At the TASK level, N on As's site with added H near the interface of Al2O3 on As-terminated In0.5Ga0.5As(001) (3.8 Å into the In0.5Ga0.5As from interface 1, the upper As-terminated (001) face of In0.5Ga0.5As against Al2O3) (remark: one site in one model; includes a wider rearrangement of the stack; the same calculation in HSE06 missed its lab check) shows a transition level above valence band of In0.5Ga0.5As (+1/-1) of 0.68 eV.